Relaxed structures from a DFT study of C on O's site next to Sc on Hf's site in HfZrO4 (Pc); polar orthorhombic phase, Hf and Zr in alternate (001) planes, on the O site with 2 Hf and 1 Zr at a mean 2.11 Å

They can include metastable forms, forms that only their symmetry keeps from distorting, and reference structures, such as a clean host or a free molecule. Many lattices were held, and may come from another functional. Learned potentials proposed many of the starting structures, and made any amorphous part.

A supercell with the defect (1 C, 23 Hf, 95 O, 1 Sc and 24 Zr atoms, net moment 1 μB), relaxed in HSE06:
144
Lattice="-5.2731 -10.1022 5.0861 -5.25 5.0511 -10.1482 5.2808 -5.0511 -10.1641" pbc="T T T"
Zr -0.184 -1.212 -17.799
O -1.424 -5.053 -16.517
O -1.332 0.215 -16.498
O -2.608 -2.692 -16.084
C -1.233 -2.507 -16.121
Hf -2.447 -6.247 -15.196
Hf 0.227 -3.929 -15.21
Sc -2.442 -0.922 -15.057
O -3.841 -5.233 -13.961
O -1.199 -4.865 -13.964
O -3.873 -0.09 -13.886
O -1.159 0.263 -13.914
O -4.499 -2.838 -13.508
O -4.538 -7.921 -13.426
O -1.912 -7.242 -13.415
O 0.72 -2.872 -13.444
O -1.936 -2.115 -13.26
Zr -2.773 -8.937 -12.673
Zr -0.145 -6.251 -12.68
Zr 2.488 -3.853 -12.709
Zr -2.767 -3.84 -12.675
Zr -0.164 -1.187 -12.678
Zr -5.405 -6.27 -12.645
Zr -2.775 1.228 -12.646
O -4.039 -10.311 -11.415
O -1.403 -9.918 -11.39
O -4.037 -5.225 -11.405
O 1.229 -5.221 -11.434
O -1.4 -4.872 -11.406
O 3.877 -4.829 -11.436
O -4.039 -0.17 -11.38
O -1.404 0.196 -11.383
O -3.344 -7.904 -10.879
O -0.701 -7.25 -10.863
O -3.352 -2.855 -10.86
O 1.927 -2.862 -10.894
O -5.976 -2.217 -10.901
O -3.345 2.22 -10.876
O -5.966 -7.236 -10.842
O -0.688 -2.184 -10.827
Hf -5.064 -8.936 -10.154
Hf 2.824 -6.205 -10.217
Hf -5.072 1.201 -10.154
Hf -2.446 -11.271 -10.141
Hf 0.219 -8.916 -10.122
Hf -2.434 -6.231 -10.14
Hf -5.076 -3.882 -10.141
Hf 0.19 -3.875 -10.144
Hf -2.44 -1.176 -10.146
O -3.818 -10.275 -8.89
O -1.162 -9.923 -8.867
O -3.808 -5.242 -8.887
O 1.458 -5.23 -8.906
O -6.445 -4.874 -8.879
O -1.18 -4.873 -8.887
O 4.083 -4.879 -8.917
O -3.807 -0.178 -8.876
O -6.408 0.159 -8.892
O -1.184 0.185 -8.882
O 3.383 -7.245 -8.55
O 0.722 -2.868 -8.356
O -7.164 -2.206 -8.383
O -4.515 2.21 -8.412
O -1.912 -12.27 -8.346
O -4.532 -7.909 -8.343
O 0.789 -7.914 -8.328
O -7.191 -7.2 -8.323
O -1.888 -7.243 -8.347
O -4.546 -2.9 -8.341
O -1.925 -2.181 -8.341
Zr 2.635 -8.932 -7.691
Zr -0.117 -11.261 -7.582
Zr -2.784 -8.916 -7.606
Zr -5.406 -6.24 -7.605
Zr -0.109 -6.237 -7.619
Zr -8.04 -3.862 -7.606
Zr -2.768 -3.881 -7.607
Zr 2.491 -3.888 -7.597
Zr -5.4 -1.229 -7.587
Zr -0.151 -1.188 -7.618
Zr -2.789 1.186 -7.62
O -4.053 -10.279 -6.324
O 1.211 -10.075 -6.326
O -1.445 -9.935 -6.306
O -9.303 -5.211 -6.328
O -4.03 -5.246 -6.329
O 1.209 -5.198 -6.336
O -6.676 -4.87 -6.32
O -1.405 -4.895 -6.331
O -4.03 -0.196 -6.333
O -1.423 0.192 -6.334
O -0.701 -12.264 -5.775
O -3.318 -7.908 -5.789
O -0.595 -7.271 -5.802
O -5.975 -7.249 -5.79
O -3.346 -2.866 -5.799
O 1.927 -2.853 -5.793
O -8.651 -2.798 -5.838
O -5.982 -2.255 -5.776
O -0.722 -2.195 -5.812
O -3.469 2.25 -5.818
Hf 0.184 -13.971 -5.076
Hf -2.48 -11.306 -5.06
Hf -5.083 -8.927 -5.064
Hf -7.707 -6.217 -5.055
Hf -2.43 -6.23 -5.067
Hf -5.07 -3.898 -5.063
Hf 0.181 -3.863 -5.069
Hf -2.444 -1.191 -5.084
Hf 0.059 -8.996 -4.99
O -3.831 -10.281 -3.801
O -1.225 -9.953 -3.78
O -3.806 -5.25 -3.805
O -9.078 -5.205 -3.819
O -6.448 -4.88 -3.79
O -1.198 -4.873 -3.811
O -3.838 -0.198 -3.814
O -1.209 0.19 -3.824
O -1.929 -12.299 -3.261
O -4.556 -7.916 -3.267
O -1.888 -7.268 -3.305
O -7.186 -7.231 -3.266
O -4.562 -2.881 -3.27
O 0.714 -2.808 -3.299
O -1.932 -2.175 -3.292
Zr -2.809 -8.914 -2.512
Zr -5.422 -6.239 -2.512
Zr -0.141 -6.221 -2.536
Zr -2.786 -3.859 -2.534
Zr -0.152 -1.162 -2.548
O -1.421 -4.878 -1.262
O -4.064 -10.278 -1.248
O -1.431 -9.924 -1.248
O -4.057 -5.226 -1.243
O -0.726 -2.196 -0.798
O -3.383 -7.888 -0.738
O -6.035 -7.266 -0.725
O -3.367 -2.844 -0.75
Hf -2.461 -11.276 0.02
Hf -5.104 -8.919 0.013
Hf -2.448 -6.241 -0.006
O -3.832 -10.246 1.261
O -3.797 -5.248 1.27
O -4.574 -7.897 1.801
